Computed values

| formula | symmetry | system | functional | remark | result |
|---|---|---|---|---|---|
| AlNi$_3$ | No. 221 | interstitial sulfur diffusion, in 1 bar H$_2$S + 1 bar H$_2$, dilute limit assumed, compound phases excluded | RPBE + harmonic transition-state theory on rescaled r2SCAN geometries and vibrations | not checked against measurements; run without spin, though r2SCAN would give the crystal moments | log10 of the permeability in atoms/(m s) (100 °C) -21.1; log10 of the permeability in atoms/(m s) (400 °C) -2.7; log10 of the permeability in atoms/(m s) (800 °C) 5.9 |
| RuO2 | P42/mnm | S migration by the interstitial mechanism, in the fastest direction, nearly isotropic, under 1 bar of S2, as if the solution stayed dilute and no compound formed | RPBE + harmonic transition-state theory on rescaled r2SCAN geometries and vibrations | not checked against measurements; run without spin, though r2SCAN would give the crystal moments; a lower path may have been missed | log10 of the permeability in atoms/(m s) (100 °C) -44.0; log10 of the permeability in atoms/(m s) (400 °C) -16.8; log10 of the permeability in atoms/(m s) (800 °C) -4.1 |
| W2C | P-31m | O migration by the interstitial mechanism, in the fastest direction, within the (001) plane, under 1 bar of O2, as if the solution stayed dilute and no compound formed | PBEsol + harmonic transition-state theory on rescaled r2SCAN geometries and vibrations | not checked against measurements; beyond the dilute limit, so only a formal value | log10 of the permeability in atoms/(m s) (100 °C) 10.2 |
| Ta | No. 229 | interstitial boron diffusion, in 1 bar B$_2$H$_6$ + 1 bar H$_2$, dilute limit assumed, compound phases excluded | PBEsol + harmonic transition-state theory on rescaled r2SCAN geometries and vibrations | the same calculation in r2SCAN missed its lab check on diffusivities; beyond the dilute limit, so only a formal value | log10 of the permeability in atoms/(m s) (100 °C) 12.9; log10 of the permeability in atoms/(m s) (400 °C) 19.5; log10 of the permeability in atoms/(m s) (800 °C) 22.6 |
| TaC | No. 225 | interstitial phosphorus diffusion, lowest-energy state has P occupying a C site with that C displaced, P2 partial pressure 1 bar, assuming dilute solution and no compound | RPBE + harmonic transition-state theory on rescaled r2SCAN geometries and vibrations | not checked against measurements; the small cell strains the interstitial, raising its energy; the small cell strains the saddle, raising its energy; reaching this path from the most stable site may cost more | log10 of the permeability in atoms/(m s) (100 °C) -103.1; log10 of the permeability in atoms/(m s) (400 °C) -49.4; log10 of the permeability in atoms/(m s) (800 °C) -24.5 |
| AlTa$_2$C | No. 194 | interstitial boron diffusion, B replacing C at rest, the C atom expelled, fastest in-plane direction of (001), 1 bar B$_2$H$_6$ + 1 bar H$_2$, ideal dilute solution, no compound phase | r2SCAN + harmonic transition-state theory | not checked against measurements; the lowest interstitial has a host atom off its site, which may take a high barrier to reach; in the undisturbed crystal it would dissolve less, bind to vacancies more strongly and perhaps move faster; reaching this path from the most stable site may cost more; beyond the dilute limit, so only a formal value | log10 of the permeability in atoms/(m s) (400 °C) 10.5; log10 of the permeability in atoms/(m s) (800 °C) 16.9 |
| NiSi | No. 62 | interstitial bromine diffusion, kick-out configuration with Br in place of Si at the energy minimum, transport along the fastest axis [010], HBr/H$_2$ atmosphere with 1 bar of each gas, hypothetical dilute solution with no compound forming | r2SCAN + harmonic transition-state theory | not checked against measurements; the small cell strains the interstitial, raising its energy; the small cell strains the saddle, raising its energy; one saddle of the network is mostly a move of host atoms, with an assumed prefactor; reaching this path from the most stable site may cost more | log10 of the permeability in atoms/(m s) (100 °C) -91.6; log10 of the permeability in atoms/(m s) (400 °C) -43.4; log10 of the permeability in atoms/(m s) (800 °C) -20.9 |